DFT results

formula  symmetry  case  method  remark  result
amorphous In-Ga oxide (In:Ga = 1:5)  -  O atom (bonded to 4 Ga; 3.93 Å from the defect) at interstitial H (charge -1; as a hydroxyl; nearest metals Ga at 2.2 Å, Ga at 2.4 Å, In at 2.7 Å, In at 3.0 Å and Ga at 3.2 Å)  r2SCAN  such values missed their lab check; a learned potential made the glass; metals trap two of the electrons, and in HSE06 such forms are almost never as stable as charge +1; includes a lasting rearrangement of the glass  quadrupole coupling C_Q of ¹⁷O 2.68 MHz; field-gradient asymmetry η 0.76
4H-silicon carbide  P63mc  Ti_Si-Si_C associate, 4H polytype, charge +3, Cs symmetry, local vibrational mode: the 3rd highest of 6, mostly of atoms other than the defect's Si, in a phonon gap  PBEsol at r2SCAN's lattice  its lab check passed, but had no case like this; the ground state's spin is unsure  harmonic wavenumber 673 cm-1
amorphous In-Zn mixed oxide with a molar In-to-Zn ratio of 5:1  -  In atom (bonded to 5 O; to 6 O without the defect; 2.27 Å from the defect) at an O vacancy (charge +2; the missing O was bonded to 3 In; nearest metals In at 2.3 Å, In at 2.5 Å, In at 3.0 Å, In at 3.6 Å and In at 3.7 Å)  r2SCAN  such values missed their lab check, which had only other elements; a learned potential made the glass; includes a lasting rearrangement of the glass  quadrupole coupling C_Q of ¹¹⁵In 285 MHz; field-gradient asymmetry η 0.72
P-4m2 Si3Ge doped with 1.5×10²¹ cm⁻³ Tl (12.5% of the Ge sites)  -  ordered alloy, periodically repeated neutral dopants, lattice constants fixed at the undoped r2SCAN values, no SOC  r2SCAN  the same calculation in HSE06 missed its lab check  optical effective mass along c (undoped host with as many holes in rigid bands) 0.374 m_e; optical effective mass perpendicular to c (undoped host with as many holes in rigid bands) 0.373 m_e
amorphous SiO2 with 4.1 OH per nm²  -  band of the C-C stretch of CH3 bonded to C (the lower in wavenumber of 2 such; 2 modes per cell) at the reacting site after the step O-H* + SiMe3(NEt2) → O-SiMe2(NEt2)* + CH4, 1.5 nm² cell  rev-vdW-DF2  such values missed their lab check in r2SCAN+rVV10; one small patch, and a learned potential made the glass; the product may have lower forms  harmonic wavenumber (intensity-weighted mean) 872 cm-1
(100) LiF  -  ligand transfer F* + Ti(NMe2)4 → NMe2* + TiF(NMe2)3, which hands NMe2 to a top Li atom (originally bonded to 5 F), lateral cell area of 1.18 nm²  HSE06-D3(BJ)//r2SCAN+rVV10  not checked against measurements  adsorption energy before reaction (negative if bound) -0.95 eV; reaction energy (from the separated reactants to the separated products) 1.59 eV; reaction energy (from the separated reactants to the adsorbed products, before desorption) 1.04 eV; desorption energy of the gaseous product 0.55 eV
diffusion of Ti along the (11-23)[1-100] symmetric tilt GB in hcp Ru  -  -  RPBE  the same calculation in r2SCAN missed its lab check  activation energy including any defect formation (along [1-100]) 2.46 eV
monoclinic hafnia  P21/c  Sc_Hf-In_Hf associate, charge -1, spin 1/2, about C1 symmetry, nucleus: O with 2 Hf at 2.01 to 2.12 Å and 1 In at 2.11 Å, 2.93 Å from the atom with the most spin  r2SCAN on HSE06 geometries  a lower, rearranged state exists  quadrupole coupling eQVzz/h of ¹⁷O -2.45 MHz; net spin on the atom (in its Voronoi cell) 0.034 electrons
interface-adjacent O interstitial in the Al2O3/Al0.25Ga0.75N(0001) heterostructure  -  5.4 Å into the Al0.25Ga0.75N from interface 2, the N face, (000-1), of Al0.25Ga0.75N against Al2O3, bonded to 2 Al + 2 Ga at charge +2, bonded to 2 Al + 1 N at charge 0  r2SCAN  one site in one model; shallow levels aren't counted; includes a wider rearrangement of the stack; the defect moves or rebonds away from this site  stable charge with the Fermi level at the VBM of Al0.25Ga0.75N 2 e; stable charge with the Fermi level at the CBM of Al0.25Ga0.75N 0.00 e
beta-gallium(III) oxide  C2/m  V_O-N_O associate, O sites: CN = 3 to Ga, d_avg = 1.91 Å, and CN = 4 to Ga, d_avg = 2.01 Å, M = 0 μB (q = +1), 1 μB (q = 0), metastable at q = +1  r2SCAN  one charge is never the lowest (negative U); one vibration describes it poorly; the host also self-traps holes; such values missed their lab check  emission width at 0 K (hole capture at charge 0) 0.45 eV
TaN  Fm-3m  free-standing 3.08 nm thick (100) film, 14 atomic layers  PBEsol on rescaled r2SCAN geometries  this method missed its lab check on elements' work functions; partly reconstructed from the ideal cut  work function 3.23 eV
monoclinic HfO2(010) with molybdenum(110) top and bottom electrodes  -  interstitial O (1.5 Å outside the electrode's outer plane; nearest its centre are O at 0.0 Å, Hf at 2.1 Å and Mo at 2.2 Å) in a stack  PBEsol on r2SCAN geometries  atoms' shifts narrowly missed their lab check; one small model of the interface  initial-state Mo 3d binding-energy shift caused by the defect (one atom 3.9 Å from the defect's centre, the lower in value of 2 sorts there) -0.04 eV; initial-state Mo 3d binding-energy shift caused by the defect (one atom 3.9 Å from the defect's centre, the higher in value of 2 sorts there) 0.02 eV
alpha-Al2O3  R-3c  interstitial W, net spin 1 μB at charge +1 and 0 μB at charge 0  HSE06  -  transition level above valence band (+1/0) 6.22 eV; transition level below conduction band (+1/0) 1.90 eV
HfZrO4  Pc  Rh on Hf's site, polar orthorhombic phase, Hf and Zr in alternate (001) planes, charge +1, spin 1, about C1 symmetry, nucleus: O with 1 Rh at 2.04 Å, 2 Zr at 2.14 to 2.27 Å and 1 Hf at 2.40 Å, 2.04 Å from the atom with the most spin  HSE06  -  net p spin on the atom (in its PAW sphere) 0.063 electrons
decomposition Al(C2H5)2Cl* → Al(C2H5)Cl* + C2H5* on θ-CuAl2(101) with Al/Cu termination  -  -  harmonic transition-state theory on r2SCAN+rVV10//rev-vdW-DF2  the same calculation in rev-vdW-DF2 missed its lab check on barriers; the saddle is mainly another motion than the bond's breaking  log10 of the forward rate constant in s⁻¹ (200 °C) 7.0; log10 of the forward rate constant in s⁻¹ (300 °C) 7.9; log10 of the forward rate constant in s⁻¹ (400 °C) 8.5; log10 of the backward rate constant in s⁻¹ (300 °C, per site at unit coverages) 7.3; log10 of the reaction probability per collision from the gas (300 °C) 0.0
amorphous InGaZnO4 with 6.9 OH per nm²  -  band of the O-H stretch of hydrogen-bonded OH bonded to Ga (one mode per cell) at the reacting site after the step O-SnMe3* + H2O → O-SnMe2(OH)* + CH4 (earlier: SnMe4 binds at O-H and loses Me as CH4), 1.2 nm² cell  PBEsol  not checked against measurements; one small patch, and a learned potential made the glass; another conformer than in r2SCAN+rVV10; the product may have lower forms; rough, from few k-points  infrared intensity (per cell, summed over both in-plane directions) 1400 km/mol
titanium tantalum nitride TiTaN2  I41/amd  vacancy-mediated migration of Cd, ordered-alloy cell, substitutional defect at N as a complex with a N monovacancy  optB86b-vdW on r2SCAN geometries  the same calculation in r2SCAN missed its lab check; diffusion in real samples may be far faster  activation energy of diffusion with equilibrium vacancies (against N2) 4.30 eV
amorphous In-Zn mixed oxide with a molar In-to-Zn ratio of 1:5  -  H atom (neighbours Zn at 1.61 Å (which has 3 O), Zn at 1.66 Å (3 O); nearest O at 2.27 and 2.67 Å) at interstitial H (charge -1; as H on metal; nearest metals Zn at 1.6 Å, Zn at 1.7 Å, Zn at 2.4 Å, Zn at 2.5 Å and In at 3.1 Å)  HSE06 on r2SCAN geometries  such values missed their lab check, which had only other elements; a learned potential made the glass; usually not the lowest form at this charge  quadrupole coupling C_Q of ²H 0.074 MHz; field-gradient asymmetry η 0.49
c-silicon  -  O_i-F_i associate, net spin moment: 1 μB for charge 0, 0 μB for charge -1, metastable defect configuration for charge 0  HISS  one charge is never the lowest (negative U); such values missed their lab check  effective phonon energy (charge 0, along the 0/-1 configuration coordinate) 27 meV; relaxation energy (charge -1, from the geometry of charge 0) 0.61 eV; Huang Rhys factor (charge -1, from the geometry of charge 0) 16; effective phonon energy (charge -1, along the 0/-1 configuration coordinate) 39 meV
WS2  P63/mmc  cleavage on the (0001) plane, 2H polytype, cut between atomic planes 3.12 Å apart, with S outermost on both sides  r2SCAN+rVV10  on a k-mesh that may miss the band edges  computed band gap (at a rigid opening of 0.15 Å) 1.16 eV; computed band gap (at a rigid opening of 0.3 Å) 1.18 eV; computed band gap (at a rigid opening of 0.45 Å) 1.20 eV; computed band gap (at a rigid opening of 0.6 Å) 1.21 eV; computed band gap (at a rigid opening of 0.8 Å) 1.22 eV; computed band gap (at a rigid opening of 1.05 Å) 1.24 eV
amorphous indium gallium zinc oxide with an atomic ratio of In:Ga:Zn = 5:1:6  -  H atom (of a hydroxyl; nearest O at 0.979 and 1.81 Å; its O has Zn at 1.94 Å (which has 4 O), In at 2.13 Å (3 O)) at interstitial H (charge -1; as a hydroxyl; nearest metals Zn at 2.6 Å, In at 2.7 Å, Ga at 2.8 Å, Zn at 2.8 Å and In at 2.8 Å)  LAK on r2SCAN geometries  such values missed their lab check, which had only other elements; a learned potential made the glass; it may ionize in a larger cell; metals trap two of the electrons, and in HSE06 such forms are almost never as stable as charge +1  quadrupole coupling C_Q of ²H 0.247 MHz; field-gradient asymmetry η 0.09
Cl at the coincidence boundary between Ru (0001) and WC-prototype TaN (0001) terminated by N  -  substituting on the most compressed Ru site, one solute atom per 1.01 nm², matched at 16:13 surface cells, rotated by 13.9°, TaN strained by 2.2% and 2.2%  r2SCAN  not checked against measurements; an idealized interface, with no sites tried inside the TaN  segregation energy from a substitutional site in bulk Ru (negative if bound) -1.93 eV
amorphous In-Zn mixed oxide with a molar In-to-Zn ratio of 2:1  -  O atom (bonded to 4 In; 2.75 Å from the defect) at an O vacancy holding one H (charge +1; as H on metal; the missing O was bonded to 4 In; nearest metals In at 1.9 Å, In at 2.1 Å, In at 2.4 Å, In at 2.6 Å and In at 3.3 Å)  HSE06 on r2SCAN geometries  such values missed their lab check; a learned potential made the glass  quadrupole coupling C_Q of ¹⁷O -2.28 MHz
lanthanum-doped HfO2 in the polar Pca2_1 phase, La on 6.25% of cation sites with compensating V_O on 1.56% of O sites  -  single-domain (001) epitaxial film at 0% in-plane biaxial strain, single Hf30La2O63 SQS, 1 ∥ long axis, 3 ∥ polarization defined relative to the fluorite phase  PBEsol  not checked against measurements  elastic constant C11 352 GPa; elastic constant C22 362 GPa; elastic constant C33 363 GPa; elastic constant C23 125 GPa; elastic constant C13 112 GPa; elastic constant C12 139 GPa
Ru_Ni at the (111) twin boundary of MnP-type NiSi  -  substitutional at the most open Ni site, one solute per 1.14 nm²  r2SCAN  not checked against measurements  segregation energy from a substitutional site in bulk NiSi (negative if bound) -0.33 eV
an extra O atom in amorphous Mo36Si18N46  -  in one cell, at the highest saddle of the easiest endless path, with nearby atoms Si 1.77, Mo 2.04, Mo 2.14, Mo 2.37, Mo 2.51, Mo 2.61 Å away, without zero-point energy  r2SCAN  not checked against measurements; a most stable site has a host atom moved to another place, and a lower one may have been missed; for H in metallic glasses such barriers are mostly above the measured ones; a learned potential made the glass  activation energy of diffusion 3.34 eV
rock-salt GaN co-doped with 12.5 at.% Be and 12.5 at.% Ge (cation basis)  -  zero external stress, random alloy modelled by one Ga36Be6Ge6N48 SQS  r2SCAN  not checked against measurements  lattice constant a 4.212 Å
S in-diffusion saddle point for the Sc termination of ScSi(010)  -  axes c < a < b, 1.7 S atoms/nm², between its most stable site up to 2.15 Å deep and that 2.15 to 4.3 Å deep  rev-vdW-DF2  a whole plane shifted sideways, so it may depend on the slab's size; the saddle leads to a state with a displaced host atom  height of S above the clean surface's top atoms -2.49 Å; distance from S to the nearest Si 2.14 Å; distance from S to the nearest Sc 2.41 Å; Bader charge of S -1.50 e
Ir(111), with a quarter layer of O in fcc hollows (2×2)  -  C atom (in C9H15Pt; bonded to 3 H and Pt; 4.0 Å above the adsorbate-free surface's top heavy atom; one of 2 alike) of the adsorbed product of the step Pt(MeCp)Me3 → C9H15Pt* + H* (Pt(MeCp)Me3 dissociates at a C-H bond of the ring's methyl), coverage 0.98 per nm²  PBEsol ΔSCF on r2SCAN+rVV10 geometries  not checked against measurements; the product may have lower forms; a charge-transfer final state, so the main line may lie higher  core-level C 1s binding-energy shift (relative to C bonded to 3 H and Pt in gaseous Pt(MeCp)Me3, after adding the adsorbate-free surface's work function) 0.34 eV
cubic diamond (carbon)  -  O_C-Al_C associate, charge -1, Cs symmetry, atom: the defect's O, with 2 C and 1 Al as neighbours  r2SCAN  -  single-atom (Einstein) wavenumber (stiffest axis, with all other atoms held) 969 cm-1; single-atom (Einstein) wavenumber (middle axis, with all other atoms held) 891 cm-1; single-atom (Einstein) wavenumber (softest axis, with all other atoms held) 497 cm-1
dissociation of adsorbed Rh(acac)(CO)2 into adsorbed Rh(acac)(CO) and CO on Rh(211) holding 11.2 B adatoms per nm²  -  1.78 nm² cell, acac: acetylacetonate  RPBE//rev-vdW-DF2  the surface itself rearranges  activation barrier from the adsorbed reactant 0.16 eV; energy of the transition state relative to the gas-phase reactant -1.02 eV
zinc-blende indium(III) phosphide  -  vacancy-assisted diffusion of substitutional Ca on In sites, path: the lowest for long-range travel, charge -4  PBEsol  the pair may not be bound; a rival form or path lies close; the same calculation in r2SCAN missed its lab check  migration volume (positive if pressure raises the barrier) -3.9 Å³; slope of the migration barrier with tensile biaxial strain in the (001) plane (minimum over orientations) -41 meV/%; slope of the migration barrier with tensile biaxial strain in the (001) plane (maximum over orientations) 96 meV/%; slope of the migration barrier with tensile strain under uniaxial stress along [110] (minimum over orientations) -28 meV/%; slope of the migration barrier with tensile strain under uniaxial stress along [110] (maximum over orientations) 86 meV/%